First-principles data

When the (110) surface of CaBrCl (space group P2/m) (14.2 Å film) is calculated with DFT-PBEsol, the CBM depth below vacuum is 2.42 eV.
We ran DFT-PBE on zirconium substituting for lanthanum (Zr_La) in rock salt lanthanum arsenide (on 1 of 27 sublattice sites) (remark: doubtful: it includes the strain energy of another functional's geometry) and found that its substitutional energy is 1.09 eV.
When a (100)-oriented cesium tetrabromoaluminate surface (space group Pnma) (slab thickness = 12.6 Å) is calculated with DFT-PBEsol, the IP is 6.59 eV.
When ordered CdAl0.5Ga1.5S4 (space group C2) is calculated with DFT-PBEsol, the electron effective mass m* is 0.22 mₑ.
We ran vdW-DF on an ultrathin sheet of BiSrS2F (space group P4/nmm) (1L) (remark: doubtful: it includes the strain energy of another functional's geometry) and found that its heat of formation is -1.94 eV/atom.
We ran PET-OMAD-S (machine-learned potential) on a neutral N-on-C antisite (next to 3 Hf and 3 Zr) in Hf2Zr2C3N (space group R-3m) (32-atom cell, from the pure elements) and found that its formation energy E_f is -2.17 eV.
When the (100) surface of PdSn (space group Pnma) (12.3 Å film) is calculated with DFT (LDA) (remark: doubtful: it includes the strain energy of another functional's geometry), the γ_surf is 1.57 J m-2.
When an ultrathin sheet of tungsten diselenide is calculated with HSE06@PBE, the CBM depth below vacuum is 3.06 eV.